DFT results

volume diffusion of hydrogen in molybdenum / rev-vdW-DF2 (remark: the same calculation in r2SCAN missed its lab check) / relative energy of substitutional H, referenced to the most stable H state there: 1.85 eV / energy difference between interstitial H and the most stable state of H there: 0.00 eV
H diffusion along the coincidence interface of Ir(111) with TiN(001), near-coincidence 16:11 cell, rotated through 4.3°, TiN layer under 3.6% and 0.3% in-plane strain / GGA-PBEsol (remark: the same calculation in r2SCAN missed its lab check; an idealized interface) / relative energy of substitutional H, referenced to the most stable H state there: 0.98 eV / energy difference between interstitial H and the most stable state of H there: 0.00 eV
H diffusion in bulk Ir / rev-vdW-DF2 (remark: the same calculation in r2SCAN missed its lab check) / relative energy of substitutional H, referenced to the most stable H state there: 0.84 eV / energy difference between interstitial H and the most stable state of H there: 0.00 eV